FeAl3 (iron trialuminide) in P42/mnm, no. 136 by r²SCAN shifted to the HSE06 gap -> theoretical absorption onset relative to the band gap 0.81 eV, direct optical absorption onset E_onset at 10 μm⁻¹ 1.53 eV, optical absorption coefficient for vertical transitions at a wavelength of 589 nm 25 per μm, maximum theoretical PV efficiency for a 0.5-micrometer-thick absorber (direct absorption only) 10.3 %
BiCuO2 in R-3m, no. 166 by r²SCAN shifted to the HSE06 gap -> theoretical absorption onset relative to the band gap 1.34 eV, direct optical absorption onset E_onset at 10 μm⁻¹ 3.70 eV, optical absorption coefficient for vertical transitions at a wavelength of 589 nm 0.00 per μm, maximum theoretical PV efficiency for a 0.5-micrometer-thick absorber (direct absorption only) 2.1 %